Simulation summary

RhCl(CO)2 + B → Rh(CO)2 + BCl reaction with all species adsorbed on Rh(111)
functional: r²SCAN+rVV10//rev-vdW-DF2
remark: this method puts whole depositions too far uphill; the slab's lower magnetic state isn't used
ΔE_rxn (species adsorbed separately): -0.34 eV

Y adatom on free-standing monovacancy graphene (one C atom missing), in its adsorbed configuration
functional: r²SCAN+rVV10
atoms-in-molecules (AIM) charge on Y: 1.64 e
distance of closest approach between Y and C atoms: 2.19 Å

bare RuAl(110), O atom (in OS; bonded to S, and to Al and Ru of the surface) of reacted SOCl2 (split into OS (on Al and Ru) and 2 × Cl (on Al and Ru)), coverage 1.00 per nm²
functional: PBEsol ΔSCF on r²SCAN+rVV10 geometries
remark: not checked against measurements; other products may be lower
O 1s XPS chemical shift referenced to O bonded to S in the free SOCl2 molecule after addition of the adsorbate-free surface's work function: -4.01 eV

methylated amorphous SiO2 (a model of SiOCH), with 2.8 Si-CH3 and 1.4 OH per nm², carrying the product of O-H* + RuCp2 → O-Ru(C5H5)* + CpH, reaction Ru(C5H5)* + H2 → RuH* + CpH, 1.45 nm² cell
functional: r²SCAN+rVV10
remark: its electronic state is in doubt; one patch of a glass that a learned potential made; the slab may have a lower form
partial charge of the reacting Ru atom at the transition state from Bader analysis: 0.84 e

tetragonal (P42/nmc) ZrO2 with Mg on 3.12% of the cation sites and compensating vacancies on 1.56% of the O sites, clamped to the polar phase's (111) plane at -2% biaxial strain, in its own lowest orientation, one quasi-random Zr31MgO63 cell
functional: LDA
remark: the same calculation in r2SCAN+rVV10 missed its lab check
orientationally averaged static dielectric constant, clamped cell: 38.4
clamped out-of-plane static dielectric constant, with the fourfold axis tilted about 55° from the normal: 48.6
smallest principal component of the clamped static dielectric tensor: 21.0
intermediate principal value of the clamped static dielectric tensor: 35.1
largest eigenvalue of the static dielectric tensor at fixed strain: 58.9

elemental silicon, Pt at a substitutional site, net magnetization 1 μB (q = +1), 0 μB (q = 0)
functional: DD-r²SCAN
remark: the spin is unsure; such values missed their lab check
vertical emission energy for radiative electron capture at charge state +1: 0.62 eV
vertical optical transition energy for electron ionization at q = 0: 0.93 eV
vertical luminescence energy for valence-band hole capture, initial defect charge 0: 0.22 eV
vertical optical transition energy for hole ionization at q = +1: 0.53 eV

Ti3AlC(001)/m-HfO2(001)/Ti3AlC(001) stack, C atom (bonded to 6 Ti at 2.02 to 2.10 Å; 2.9 Å from the defect's centre; 2.0 Å into the electrode from the electrode's outer plane) at interstitial H (4.1 Å into the electrode from the electrode's outer plane) in a stack
functional: PBEsol ΔSCF on r²SCAN geometries
remark: atoms' shifts narrowly missed their lab check; one small model of the interface; the stack's own moments are left out
C 1s CEBE (zero at EF, scale calibrated to one measured line): 282.40 eV
C 1s XPS peak shift on the binding-energy scale, measured from the mean position inside the defect-free electrode: 0.05 eV
initial-state contribution to the C 1s core-level shift relative to the mean line position inside the electrode without the defect: 0.05 eV
final-state contribution to the C 1s core-level shift relative to the mean line inside the electrode without the defect: 0.00 eV

an adlayer of atomic H on Ni/Si-terminated NiSi(111), 1.16 nm² cell
functional: r²SCAN+rVV10//rev-vdW-DF2
remark: not checked against measurements; the surface itself rearranges
ΔEf per adsorbate at 10.4 nm^-2 vs. H2(g), mean: -0.33 eV
ΔEf per adsorbate at 23.3 nm^-2 vs. H2(g), mean: 0.00 eV

Ca replacing Pb at the 180° (100) DW in tetragonal-phase PbTiO3, epitaxially strained to SrTiO3 (a and b fixed), charge state q = 0, defect at fractional coordinates (0, 0, 0) of the non-polar parent cell, one defect per 65 Å² of wall, planar wall motion
functional: r²SCAN+rVV10
remark: not checked against measurements
barrier to the wall stepping through the defect in the more favourable direction: 0.317 eV
activation energy of the single wall step that crosses the defect, taken in the harder direction: 0.345 eV
highest overall energy barrier for domain-wall motion past the defect in the easier direction: 0.349 eV
highest overall energy barrier for domain-wall motion past the defect in the harder direction: 0.349 eV
energy barrier for moving the defect-free domain wall over the same wall area: 0.317 eV

a Ge dangling bond (backed by three O) near the interface of GeO2 on Ge(111), 5.9 Å into the amorphous GeO2 from interface 2, total charge 0, reaction: Ge• + H2 → Ge-H + H
functional: RPBE
remark: one path at one site in one model; not checked against measurements
Ea (forward): 1.42 eV
reverse barrier: 0.03 eV
energy of the final state relative to the initial state: 1.38 eV

monoclinic hafnium(IV) oxide, missing O atom adjacent to F substituting for O, ground-state configuration along the migration path
functional: r2SCAN
remark: a rival form or path lies close; not checked against measurements
lowest of the three principal elastic dipole components, charge +1, Fermi level pinned to the VBM (positive = lattice dilation): -4.5 eV
elastic dipole tensor, middle principal component, q = +1, EF at VBM, positive if the defect expands the lattice: -1.5 eV
elastic dipole tensor, max. principal value (q = +1, EF at VBM, > 0 for expansion): 1.0 eV

Cs single atom on defective free-standing 1H-MoS2 monolayer with a four-atom vacancy (1 Mo + 3 neighbouring S) cut from the upper side
functional: HSE06+rVV10 on r²SCAN+rVV10 geometries
remark: not checked against measurements
permeation barrier through the sheet from the upper side, relative to the adsorption site where the atom lands: 4.89 eV
activation energy for passing through the sheet from below, starting from the landing site: 4.90 eV

niobium diboride in P6/mmm, Co diffusing by the vacancy mechanism, substituting for Nb, as a complex with a vacant Nb site
functional: r2SCAN
remark: not checked against measurements; the ideal crystal is unstable in this method; an upper bound; a lower path may be missing; activation energies built on it missed their lab check
migration barrier within the (001) plane: 4.76 eV
upper bound on the migration barrier for three-dimensional diffusion: 6.72 eV
highest saddle-point energy for solute jumps, relative to the most stable solute–vacancy pair: 0.97 eV

GaSb in F-43m, Sn on Ga's site at the coherent twin boundary on (111), a rotation twin, charge +1
functional: HSE06 on r²SCAN geometries
remark: not checked against measurements
dopant segregation energy at the site closest to the fault plane, taken from the side of the polar fault with the lower dopant energy, negative values meaning segregation is favored: -0.025 eV

electron-induced dipolar dissociation of gaseous GeCl2Br into Br⁻ and GeCl2⁺
functional: PBE0-D3(BJ)//ωB97X-D3(BJ)
remark: not checked against measurements
thermochemical onset at 0 K: 8.28 eV

gaseous VO(OMe), name: methoxooxovanadium
functional: ωB97M-V//ωB97X-D3(BJ)
V 3d character of the vertically ionized orbital: 95 %
√⟨r²⟩ of the orbital emptied upon vertical ionization: 1.0 Å

adsorbed SiH3N(CH3)2 on Si-terminated NbSi2(10-12)
functional: rev-vdW-DF2
remark: some starts fell apart, so it may be short-lived
nearest-neighbour N_ads–Si_surf distance: 1.98 Å
shortest Si_ads–Si_surf distance: 2.56 Å
nearest-neighbour Si_ads–Nb_surf distance: 2.64 Å
nearest-neighbour H_ads–Nb_surf distance: 1.90 Å
C-N bond length of the adsorbed species: 1.48 Å
N-Si bond length of the adsorbed species: 1.90 Å

Ti(HCl)(NH2)CpCl adsorbed on N/Ti-terminated TiN(100)
functional: rev-vdW-DF2
remark: close to its periodic image, so may depend on the cell's size; some starts fell apart, so it may be short-lived
Ti-C bond length of the adsorbed species: 2.36 Å
Ti-H bond length of the adsorbed species: 1.99 Å
longest Ti–Cl bond in the adsorbed species: 2.63 Å
Cl-H bond length of the adsorbed species: 1.46 Å
Ti-N bond length of the adsorbed species: 2.03 Å

copper dialuminide in I4/mcm, O interstitial migration, along the fastest direction [001], p(O2) = 1 bar, assuming a dilute solution and no compound formation
functional: RPBE + harmonic transition-state theory on rescaled r²SCAN geometries and vibrations
remark: not checked against measurements; beyond the dilute limit, so only a formal value
log10 P (permeability in atoms/m/s, T = 100 °C): 47.3
log10 P (permeability in atoms/m/s, T = 400 °C): 34.2
log10 P (permeability in atoms/m/s, T = 800 °C): 28.1

gas-phase dissociation WO2(OH)(OtBu) → WO2(OtBu) + OH
functional: r²SCAN-D4//ωB97X-D3(BJ)
remark: not checked against measurements
bond cleavage energy at 0 K: 5.11 eV

the gas-phase abstraction GeH4 + CH3 → GeH3 + CH4
functional: CCSD(T)//ωB97X-D3(BJ)
enthalpy of reaction at 298 K: -75.9 kJ mol⁻¹

adsorbate-free W(110), Al atom (in C4H10AlO; bonded to O and C, and to 2 W of the surface) of reacted AlMe2(OiPr) (split into C4H10AlO (on W) and CH3 (on W)), surface coverage 0.88 nm⁻²
functional: r²SCAN+rVV10
remark: other products may be lower
r(Al-O): 1.82 Å
r(Al-C): 1.96 Å
minimum adsorbate–substrate bond length d(Al–W): 2.68 Å
longest adsorbate–surface Al–W bond: 2.82 Å
vertical distance above the highest heavy atom of the adsorbate-free surface: 2.2 Å

elementary step *Al(CH3)3 + *MoO2F2 → *Al(CH3)3F + *MoO2F on the Mo(110) surface
functional: optB88-vdW//rev-vdW-DF2
remark: this method puts whole depositions too far uphill
ΔE_rxn (species adsorbed separately): -0.16 eV

aqueous equilibrium [Sb(OH)4]⁻ + C4H6O6 ⇌ [Sb(C4H3O6)(OH)]⁻ + 3 H2O, ligand, in any protonation state: L-tartrate
functional: ωB97M-V/SMD//B3LYP-D4 with no outer waters
remark: not checked against measurements, and ωB97M-V/SMD's mean absolute error on binding constants is 8.1 log units
log_10 K (25 °C): 16.0
standard Gibbs energy of reaction (ΔrG°) at 25 °C: -91.2 kJ mol⁻¹

clean InP(110) slab, N atom (in C6H18HfN3; bonded to 2 C and Hf, and to In of the surface) of the adsorbed product of the step Hf(NMe2)4 → Hf(NMe2)3* + NMe2*, surface coverage 0.68 nm⁻²
functional: PBEsol ΔSCF on r²SCAN+rVV10 geometries
remark: its lab check passed, but had no case like this; the product may have lower forms
N 1s core-electron binding energy (CEBE) from the adsorbate-free substrate's vacuum level on a scale anchored to one measured line: 403.72 eV

an isolated pair of neutral Cl and Zn atoms, lowest electronic state found, relative to the separate atoms
functional: scalar-relativistic LDA
remark: not checked against measurements
two-body interaction energy at 1.1 Å separation: 43.54 eV
two-body interaction energy at 1.2 Å separation: 27.23 eV
two-body interaction energy at 1.3 Å separation: 16.31 eV
two-body interaction energy at 1.4 Å separation: 9.067 eV
two-body interaction energy at 1.5 Å separation: 4.343 eV
two-body interaction energy at 1.6 Å separation: 1.326 eV

β-trisilicon tetranitride in P6_3/m, Bi substituting for Si, overall spin moment 1 μB when the defect charge is 0, 0 μB when it is -1, metastable arrangement when it is 0
functional: DD-r²SCAN
remark: it has rearranged away from the named sites; one charge is never the lowest (negative U); such barriers missed their lab check, and real ones can be far lower
Marcus barrier for hole capture in charge state -1: 0.49 eV

bond cleavage in adsorbed SiH2F yielding SiHF* + H* on the Mo/Si termination of tetragonal MoSi2(110)
functional: r²SCAN+rVV10//rev-vdW-DF2
remark: the same calculation in rev-vdW-DF2 missed its lab check
energy barrier for the surface reaction from the adsorbed initial state: 0.33 eV

non-crystalline In–Ga–Zn oxide with [In]:[Ga]:[Zn] = 1:1:2, O atom (bonded to 1 In, 1 Ga and 2 Zn; to 1 In, 1 Ga and 1 Zn without the defect; 3.31 Å from the defect) at an O vacancy (charge 0; the missing O was bonded to 2 Ga and 1 Zn; nearest metals Ga at 1.6 Å, Ga at 1.6 Å, Zn at 2.4 Å, Zn at 3.2 Å and Zn at 3.6 Å)
functional: r2SCAN
remark: such values missed their lab check; a learned potential made the glass
oxygen-17 quadrupolar coupling C_Q: 3.57 MHz
electric field gradient asymmetry parameter: 0.30

amorphous HfSiO4, one Kr atom
functional: rev-vdW-DF2 on r²SCAN+rVV10 geometries
remark: not checked against measurements; a learned potential made the glass; in some cells the top is approximate, as no saddle converged
5-cell median of the bottleneck energy on the easiest permeation path through the glass, relative to the permeant in vacuum: 2.75 eV
activation energy for diffusion, from the most stable site to the top of the easiest path through the glass (median of 5 cells): 2.45 eV

Ga vacancy near the interface of Al2O3 on GaN(0001), 4.2 Å into the GaN from interface 2 (N-face (000-1) GaN against Al2O3), site bonded to 4 N
functional: r2SCAN
remark: one site in one model; the same calculation in HSE06 missed its lab check
effective electron correlation energy, U_eff, of the defect in charge state -1: 0.35 eV
effective electron correlation energy, U_eff, of the defect in charge state -2: 0.41 eV

non-crystalline In–Ga–Zn oxide with [In]:[Ga]:[Zn] = 10:1:1, O atom (bonded to 3 In and 1 Ga; 3.24 Å from the defect) at interstitial H (charge -1; as H on metal; nearest metals In at 1.8 Å, In at 2.1 Å, In at 2.9 Å, In at 2.9 Å and In at 3.2 Å)
functional: LAK on r²SCAN geometries
remark: such values missed their lab check; a learned potential made the glass; usually not the lowest form at this charge
oxygen-17 quadrupolar coupling C_Q: 1.92 MHz